Formula & Space group & Functional & Thorium mass per unit volume (RPA) [g/cm3] \\
\hline
monoclinic Th$_3$B$_2$C$_3$ & P2/m, no. 10 & derived from the RPA on the volume (on r²SCAN's orbitals) & 9.05 \\
orthorhombic ThMoC$_2$ & Pnma, no. 62 & derived from the RPA on the volume (on r²SCAN's orbitals) & 6.82 \\
tetragonal ThB$_4$ & P4/mbm, no. 127 & derived from the RPA on the volume (on r²SCAN's orbitals) & 7.16 \\
orthorhombic Th$_5$Ni$_6$ & Cmmm, no. 65 & derived from the RPA on the volume (on r²SCAN's orbitals) & 8.34 \\
tetragonal Th$_2$AlSi$_2$ & P4/mbm, no. 127 & derived from the RPA on the volume (on r²SCAN's orbitals) & 6.87 \\
hexagonal Th$_3$PbC$_2$ & P6$_3$/mmc, no. 194 & derived from the RPA on the volume (on r²SCAN's orbitals) & 8.25 \\
tetragonal ThPS & P4/nmm, no. 129 & derived from the RPA on the volume (on r²SCAN's orbitals) & 6.03 \\